DFT results

α-cristobalite SiO2(101) surface with 4.9 single silanol groups per nm², N atom (in C6H18N3Zr; bonded to 2 C and Zr; one of 3 alike) of the adsorbed product of the step O-H* + Zr(NMe2)4 → O-Zr(NMe2)3* + HNMe2, adsorbed at a surface density of 0.61 × 10¹⁴ per cm² by r2SCAN on r2SCAN+rVV10 geometries (remark: the product may have lower forms) -> Bader charge of N (ground state) -1.30 e, Bader charge of N (with the core hole, counting its charge) -1.21 e, adsorbate's gain of Bader electrons with the core hole (which overstates the charge transfer) 0.12, range of the initial-state N 1s shifts over the like atoms (highest less lowest) 0.24 eV